When Ni₂BaSiO₆ (P2₁/m) is calculated with r2SCAN+U, the density is 4.77 g/cm³ and the energy above competing phases is 74 meV/atom. When Al₆CrTi₁₇ (Amm2) is calculated with DFT-r2SCAN, the shear modulus is 56 GPa and the Young's modulus is 144 GPa. When GeTeSe (P2₁/c) is calculated with r2SCAN+rVV10, the net moment is 0.00 μB per atom. When ZrNb2MoAs4 (Pm) is calculated with DFT-r2SCAN, the net moment is 0.00 μB per atom. When the (011̄1) BeMnCaAs₂ surface (P3m1) is calculated with DFT-r2SCAN, the surface energy is 0.52 J/m². When Ga2Sn2O6(N2O2) (Pnnm) is calculated with r2SCAN+rVV10, the theoretical band gap is 0.37 eV. When Cs3Sb2I9 (P-3m1) is calculated with HSEsol, the theoretical band gap is 1.82 eV. When it is measured, the band gap is 2.05 eV (layered perovskite). We ran r2SCAN+U on TiInF₄ (Pnna) and found that its net moment is 0.00 μB per atom. When Sn₃Rh₃Fe₂Ti₂Hf (Imm2) is calculated with DFT-r2SCAN, the shear modulus is 63 GPa and the Young's modulus is 167 GPa. When Bi₂SiS₅ (P1̄) is calculated with HSE06+D3, the volume is 22.7 Å³ per atom. We ran DFT-r2SCAN on AuPd₃Ni₂ (Amm2) and found that its density is 12.43 g/cm³, its energy above competing phases is 23 meV/atom, its cohesive energy is 4.20 eV/atom and its states at Fermi level is 0.59 per eV per atom. We ran DFT-r2SCAN on IrBaTe₃ (P6₃/mmc) and found that its net moment is 0.00 μB per atom. When NiCa₄O₅ (Imm2) is calculated with r2SCAN+U, the net moment is 0.00 μB per atom. We ran DFT-r2SCAN on V₄La₃O₁₂ (Pm) and found that its theoretical least direct gap is 0.24 eV and its theoretical band gap with spin-orbit coupling is 0.23 eV. We ran r2SCAN+rVV10 on SnNbSe4 (P312) and found that its density is 5.90 g/cm³, its energy above competing phases is 18 meV/atom, its cohesive energy is 4.22 eV/atom and its states at Fermi level is 0.14 per eV per atom. We ran DFT-r2SCAN on ordered TaMo₂Ga₀.₇₅Al₀.₂₅B₄ (Pmmm) and found that its shear modulus is 132 GPa and its Young's modulus is 341 GPa. We ran DFT-r2SCAN on W₄HfC₅ (R3̄m) and found that its density is 14.93 g/cm³, its cohesive energy is 7.77 eV/atom and its states at Fermi level is 0.32 per eV per atom. We ran DFT-r2SCAN on CaTi2Te5 (P4/mmm) (remark: the magnetic order is undecided) and found that its largest atomic moment is 0.94 μB, its magnetisation is 0.11 T, its size of the spin polarisation at Fermi level is 32 % and its lead of parallel spins over the best other order is 3 meV per magnetic atom. When BaCoN (P42/mmc) is calculated with DFT-r2SCAN, the volume is 18.9 Å³ per atom. We ran DFT-r2SCAN on Fe₄ZrP₂ (P4₂/mnm) and found that its bulk modulus is 161 GPa. We ran r2SCAN+rVV10 on Ga₂TeF₄ (C2/c) and found that its theoretical least direct gap is 1.08 eV. We ran derived from diffusion Monte Carlo on cohesion (with LDA's fixed nodes) and from the RPA on formation and cohesion (on r2SCAN's orbitals) on alpha-beryllium oxide and found that its shortfall of the RPA's cohesive energy is 0.19 eV per atom. We ran DFT-r2SCAN on Ta2NbMn3 (P-3m1) and found that its shear modulus is 121 GPa and its Young's modulus is 311 GPa. We ran r2SCAN+rVV10 on Sn₇GaNa (R3m) and found that its density is 5.48 g/cm³, its energy above competing phases is 41 meV/atom, its cohesive energy is 3.21 eV/atom and its states at Fermi level is 0.02 per eV per atom.